Formula & Symmetry & System & Functional & Remark & Result \\
\hline
baddeleyite-type hafnium oxide & - & hafnium self-interstitial (Hf_{i}), N↑ − N↓ equivalent to 0 μB at q = +2 and 1 μB at q = +1 & HISS & a lower electronic state was found; such values missed their lab check & energy released on relaxing charge state +2 from the equilibrium geometry of charge state +1 to its own 0.85 eV; dimensionless Huang–Rhys coupling constant S for the defect relaxing in charge state +2 from its charge +1 geometry 24; ħω_eff, charge state q = +2, along the +2/+1 configuration coordinate 28 meV; energy released on relaxing charge state +1 from the equilibrium geometry of charge state +2 to its own 0.83 eV; dimensionless Huang–Rhys coupling constant S for the defect relaxing in charge state +1 from its charge +2 geometry 23; ħω_eff, charge state q = +1, along the +2/+1 configuration coordinate 28 meV \\
beta-Si3N4 & P63/m & Hg on Si's site, net spin 1 μB at charge -1 and 0 μB at charge -2 & DD-r²SCAN & such values missed their lab check & energy released on relaxing charge state -1 from the equilibrium geometry of charge state -2 to its own 0.58 eV; dimensionless Huang–Rhys coupling constant S for the defect relaxing in charge state -1 from its charge -2 geometry 10; ħω_eff, charge state q = -1, along the -1/-2 configuration coordinate 43 meV; energy released on relaxing charge state -2 from the equilibrium geometry of charge state -1 to its own 0.66 eV; dimensionless Huang–Rhys coupling constant S for the defect relaxing in charge state -2 from its charge -1 geometry 11; ħω_eff, charge state q = -2, along the -1/-2 configuration coordinate 48 meV \\
alpha-quartz silica & P3221, #154 & gallium–hydrogen defect pair (Ga_{Si}–H_{i}), N↑ − N↓ equivalent to 0 μB at q = 0 and 1 μB at q = -1 & DFT-HSE06 & it has rearranged away from the named sites; one charge is never the lowest (negative U); from an extrapolated curve; such values missed their lab check & energy released on relaxing charge state -1 from the equilibrium geometry of charge state 0 to its own 2.81 eV \\